Task: estimate the PBEsol result for Ta₂V₃Co (R-3m).
Answer: C33 379.7 GPa, C44 88.54 GPa, ν_VRH 0.326, polycrystalline longitudinal elastic wave velocity vl 5.522 km/s, vt (polycrystal) 2.809 km/s and Debye characteristic temperature from elastic data 388.6 K

Q: What does RPA@r2SCAN give for IrGa2 (Immm)?
A: The E_f is -0.37 eV atom⁻¹.